ωB97M-V//ωB97X-D3(BJ) gives gaseous TeH(OtBu) (name: (tert-butoxo)hydridotellurium) (remark: not checked against measurements) a vertical ionization energy of 8.30 eV, an adiabatic electron affinity of 0.75 eV and an anion vertical detachment energy of 1.92 eV.
PBEsol predicts that a 3-atom Pt cluster on hydroxylated monoclinic HfO2(-111), with 2.3 terminal OH and 2.3 bridging OH per nm² (lowest form found, unreacted with the surface) (remark: the same calculation in r2SCAN+rVV10 missed its lab check; the program warned about an electronic state) has a binding energy per atom against free atoms (positive if bound) of 4.29 eV.
r2SCAN predicts that Ce-substituted wurtzite ZnO (cation-site fraction 4.17%) with compensating cation vacancies (cation-site fraction 4.17%) (0 GPa, one Zn₄₄Ce₂O₄₈ quasirandom supercell, spatially uniform +P to −P switching through P6_3/mmc) (remark: the same calculation in r2SCAN+rVV10 missed its lab check; includes an atom's hop to another site; real films switch at far lower fields) has an intrinsic coercive field from the path's steepest slope (forward) of 18.3 MV/cm and an intrinsic coercive field from the path's steepest slope (backward) of 17.9 MV/cm.
HSE06 gives Cr on Si's site in Si2N2O (Cmc21) (charge -2, spin 2, about C1 symmetry, nucleus: Cr with 1 O at 1.90 Å and 3 N at 1.97 to 2.10 Å, part of the defect and with the most spin) (remark: transition-metal guests' couplings missed their lab check; the orbital term is left out, and may be large) an isotropic ⁵³Cr hyperfine coupling a of 24.5 MHz and an axial ⁵³Cr hyperfine coupling b (A∥ = a + 2b) of -4.93 MHz.
r2SCAN gives a nearest-neighbor Al_{Si}–C_{Si} pair in β-Si₃N₄ (spin state with total moment 1 μB for defect charge 0 and 0 μB for defect charge -1, metastable form of the defect at charge -1) (remark: such values missed their lab check) a relaxation energy (charge 0, from the geometry of charge -1) of 0.74 eV, a Huang Rhys factor (charge 0, from the geometry of charge -1) of 11, an effective phonon energy (charge 0, along the 0/-1 configuration coordinate) of 56 meV, a relaxation energy (charge -1, from the geometry of charge 0) of 0.89 eV, a Huang Rhys factor (charge -1, from the geometry of charge 0) of 13 and an effective phonon energy (charge -1, along the 0/-1 configuration coordinate) of 61 meV.
HISS predicts that a nearest-neighbor C_{Si}–Pt_{Si} pair in diamond cubic Si (Fd-3m) (spin state with total moment 0 μB for defect charge 0 and 1 μB for defect charge -1) (remark: such barriers missed their lab check, and real ones can be far lower) has a Marcus capture barrier (electron capture at charge 0) of 0.07 eV and a Marcus capture barrier (hole capture at charge -1) of 2.00 eV.
r²SCAN+rVV10//rev-vdW-DF2 gives the reaction Hf(CH3O)(MeCp)2(CH3)* → Hf(MeCp)2(CH3)* + CH3O* on Si-terminated HfSi(210) (axes b < c < a) (remark: the same calculation in rev-vdW-DF2 missed its lab check; DFT didn't follow the whole path) an activation barrier from the adsorbed reactant of 0.38 eV and an energy of the transition state relative to the gas-phase reactant of -1.70 eV.
harmonic transition-state theory on optB88-vdW//rev-vdW-DF2 gives Cl transfer from adsorbed SiClI₃ to the Mo/Si-terminated tetragonal MoSi₂(110) surface to give SiI₃* and Cl* (remark: the same calculation in rev-vdW-DF2 missed its lab check on barriers) a log10 of the forward rate constant in s⁻¹ (200 °C) of 7.1, a log10 of the forward rate constant in s⁻¹ (300 °C) of 8.0, a log10 of the forward rate constant in s⁻¹ (400 °C) of 8.7, a log10 of the backward rate constant in s⁻¹ (300 °C, per site at unit coverages) of 3.3 and a log10 of the reaction probability per collision from the gas (300 °C) of 0.0.
LAK on r²SCAN geometries predicts that an O atom (bonded to 4 Zn at 2.02 to 2.06 Å) in amorphous phase of In-Ga-Zn-O with 1:3:6 cation stoichiometry (melt-quench model no. 8, without defects) (remark: such values missed their lab check; a learned potential made the glass) has a quadrupole coupling C_Q of ¹⁷O of -1.39 MHz.
r2SCAN gives a Ga atom (with a share of the trapped electrons; neighbours O at 1.86, 1.99 and 2.04 Å; nearest metal Zn at 2.56 Å; 3.43 Å from the defect) at interstitial H (charge -1; as a hydroxyl; nearest metals Ga at 2.4 Å, Ga at 2.4 Å, Ga at 2.7 Å, Zn at 2.8 Å and Ga at 3.1 Å) in amorphous Ga-Zn oxide (Ga:Zn = 2:1) (remark: such values missed their lab check; a learned potential made the glass; metals trap two of the electrons; includes a lasting rearrangement of the glass) a quadrupole coupling C_Q of ⁷¹Ga of -30.9 MHz and a field-gradient asymmetry η of 0.58.
r²SCAN+rVV10//rev-vdW-DF2 predicts that the surface reaction Al(CH₃)₃_ads → Al(CH₃)₂_ads + CH₃_ads over Pt(111) (remark: the same calculation in rev-vdW-DF2 missed its lab check; a reactant or product has no intact minimum; further bonds break past the saddle) has an energy of the transition state relative to the gas-phase reactant of -3.17 eV.
r2SCAN gives a nearest-neighbor C_{As}–Si_{Al} pair in zinc-blende AlAs (charge 0, C3v symmetry, local vibrational mode: the 5th highest of 5 found about its light atoms, in a phonon gap) (remark: its lab check passed, but had no case like this; further local modes may be missing) a harmonic wavenumber of 254 cm-1, a harmonic wavenumber (³⁰Si in place of ²⁸Si at the defect's Si) of 252 cm-1 and a harmonic wavenumber (¹³C in place of ¹²C at the defect's C) of 253 cm-1.